Simulation summary

AlF* → Al* + F* on IrAl(110) (Al/Ir termination) was studied in rev-vdW-DF2, where its breaking Al-F bond distance at the TS equals 3.09 Å, its imaginary frequency of the transition state (magnitude, rigid slab) equals 26 cm⁻¹, its Q_ads^TS (Bader, net) equals 0.26 e and its zero-point energy correction to the forward activation energy equals -0.03 eV.